Simulation summary

| Compound | Symmetry | System | Theory | Remark | Result |
|---|---|---|---|---|---|
| bixbyite In2O3 | - | pair made of substitutional nitrogen on the oxygen site and substitutional zirconium on the indium site, charge 0, on the In site with 6 O at 2.13 to 2.23 Å, atom: N with 1 Zr at 2.07 Å and 3 In at 2.13 to 2.21 Å, part of the defect | r2SCAN meta-GGA | - | N Bader charge q (ground state) -1.58 e |
| pristine RuAl(110) | - | N atom (in C6H18N3Sn; bonded to 2 C and Sn, and to Al of the surface) of reacted Sn(NMe2)4 (split into C6H18N3Sn (on Al and Ru) and C2H6N (on Al and Ru)), coverage 1.00 per nm² | r2SCAN on r2SCAN+rVV10 geometries | other products may be lower | ground-state q_Bader(N) -1.38 e; final-state partial charge on N from Bader analysis, including the charge of the core hole -1.28 e; Bader electrons gained by the adsorbate upon core-hole creation (overestimates the charge transfer) 0.58 |
| β-Si3N4 | #176 | pair made of substitutional aluminum on the silicon site and substitutional carbon on the silicon site, charge -1, atom: N with 1 C at 1.45 Å, 1 Si at 1.73 Å and 1 Al at 1.86 Å, 1.4 Å from the defect | r2SCAN meta-GGA | - | N Bader charge q (ground state) -1.82 e; Bader charge difference Δq of N (defective minus pristine crystal) 0.49 e |
| h-BN | #194 | pair made of substitutional oxygen on the nitrogen site and a vacancy on the boron sublattice, at the measured lattice, charge -2, atom: N with 3 B at 1.43 to 1.65 Å, 1.8 Å from the defect | r2SCAN meta-GGA | - | N Bader charge q (ground state) -2.18 e; Bader charge difference Δq of N (defective minus pristine crystal) 0.04 e |
| zinc blende GaAs | - | pair made of substitutional nitrogen on the arsenic site and a vacancy on the arsenic sublattice, charge +1, atom: N with 4 Ga at 1.97 to 2.11 Å, part of the defect | r2SCAN meta-GGA | - | N Bader charge q (ground state) -1.34 e |
| Cu(111) (clean surface) | - | N atom (bonded to 2 N, and to Cu of the surface) of intact adsorbed benzotriazole, coverage 1.14 per nm² | r2SCAN on r2SCAN+rVV10 geometries | - | ground-state q_Bader(N) -0.15 e; final-state partial charge on N from Bader analysis, including the charge of the core hole -0.50 e; Bader electrons gained by the adsorbate upon core-hole creation (overestimates the charge transfer) 1.09 |
| gaseous tetrakis(dimethylamido)molybdenum (Mo(NMe2)4) | - | N atom (bonded to 2 C and Mo; one of 4 alike), isolated molecule | r2SCAN on r2SCAN+rVV10 geometries | - | ground-state q_Bader(N) -1.20 e; final-state partial charge on N from Bader analysis, including the charge of the core hole -1.16 e |
| Ir | #225 | nitrogen at an interstitial site, 108-site supercell | r2SCAN meta-GGA | - | N Bader charge -0.85 e; d_min(N-Ir) 1.91 Å; nearest-neighbour coordination of nitrogen 4; defect relaxation volume 10.7 Å3; isotropic elastic dipole P_iso 25.2 eV |